DFT results

Calculations on the reaction N-AlMe2* + NH3 + NH3 → N-AlMe(NH2)* + CH4 + NH3 (co-reactant's ligand exchange; following N-H* + AlMe3 → N-AlMe2* + CH4; the grafted Al is bonded to one N and two NH2 of the surface) on β-Si3N4(0001) substrate with reactive-site densities of 6.0 NH2/nm² and 6.0 NH/nm² (lateral cell area of 1.50 nm²) with r²SCAN+rVV10 (remark: not checked against measurements) yield a co-adsorption energy of both molecules before reaction (negative if bound) of -0.76 eV and a reaction energy (from the separated reactants to the separated products, at the best site found) of -1.29 eV.